amorphous SiO2 surface with a Si-CH3 density of 4.1 nm⁻², Mo(CO)6 adsorbed, A = 1.45 nm² per cell by transition-state theory on ωB97M-V//r2SCAN+rVV10 (remark: not checked against measurements; one patch of a glass that a learned potential made; the slab may have a lower form) -> Arrhenius activation energy Ea,des for desorption of the intact molecule, T = 250 °C 0.48 eV, log10 of the molecular desorption rate constant in s⁻¹ at 150 °C 11.0, log10 of the molecular desorption rate constant in s⁻¹ at 250 °C 12.1, log10 of the molecular desorption rate constant in s⁻¹ at 350 °C 12.8